[r2SCAN+rVV10] phosphosilicate glass (PSG) with P:Si = 1:8 (Si32P4O74 model), reaction P=O + HF → P(F)-OH of one molecule with one P=O bond, at one 1.45 Å bond picked as typical, with the attacked P bonded to O at 1.45, O at 1.57, O at 1.57 and O at 1.58 Å, and the double bond's O to 1 P, with the molecule beside it, before it reacts (remark: the glass is a bond-switching model): distance from the attacked P to the double bond's O = 1.46 Å, P(attacked)–F(molecule) distance = 3.84 Å, distance d(F–H) between the molecule's F and the H being transferred = 0.97 Å, distance from the double bond's O to the transferred H = 1.54 Å
[r2SCAN+rVV10] B- and P-doped silica glass with B:P:Si = 3:2:14 (simulated as Si28B6P4O75), reaction P=O + H2O → P(OH)-OH of one molecule with one P=O bond, at one 1.45 Å bond picked as typical, with the attacked P bonded to O at 1.45, O at 1.56, O at 1.57 and O at 1.61 Å, and the double bond's O to 1 P, with the molecule beside it, before it reacts (remark: the glass is a bond-switching model): distance from the attacked P to the double bond's O = 1.45 Å, P(attacked)–O(molecule) distance = 3.65 Å, distance d(O–H) between the molecule's O and the H being transferred = 0.98 Å, distance from the double bond's O to the transferred H = 1.76 Å